Computed values

formula & system & theory & remark & E_VBM(SnSe2) − E_vac(below the polar layer) [eV] & CBM offset ΔE_CBM of SnSe2 referenced to the polar layer [eV] & SnSe2 CB edge vs. vacuum below the polar layer [eV] \\
\hline
heterostructure of monolayer SnSe2 on polar monolayer CuInP2Se6 & √3×√3-on-1×1 heterostructure, rotation angle θ = 30°, misfit strain in the polar layer, which is polarized away from the SnSe2 on its Cu-free side & optB86b-vdW & not checked against measurements & -5.677 & 0.124 & -4.903 \\